Simulation summary

1. sulvanite-type VCu₃Se₄, Cl at the Se position, substituted fraction x = 1/16: DFT (PBEsol) theoretical widest gap near the Fermi level 0.604 eV, theoretical gap between filled and empty levels 0.000 eV
2. argutite (GeO₂), neutral vacant Ge site, supercell of 24 atoms: r2SCAN meta-GGA mean outward shift of the defect site's first shell of neighbours 0.075 Å, largest shift of a host atom 0.084 Å
3. Zn₂MgS₃ in #160, (11-20) face, thickness t = 5.8 Å: DFT (PBEsol) ionization potential 6.2 eV
4. AlNbTiC in #187, neutral Al antisite on the C site, biaxially strained by +0.5% in the (0001) plane, supercell of 32 atoms, pure-element chemical potentials: DFT (PBEsol) defect formation energy 6.0 eV
5. BiLaO₂I₂, As at the Bi position in a sheet, substituted fraction x = 1/4: DFT (PBE) (remark: doubtful) electron affinity 4.2 eV
6. ordered Ge₀.₅Si₀.₅O₂ in #14, (0 1 0) face, thickness t = 8.7 Å: r2SCAN meta-GGA ionization potential 9.0 eV
7. NbScO₄ in #31, (1 0 0) face, thickness t = 6.8 Å: DFT (PBE) electron affinity 3.6 eV
8. SiO₂ in #1, neutral Li interstitial, supercell of 24 atoms: DFT (PBE) largest shift of a host atom 0.160 Å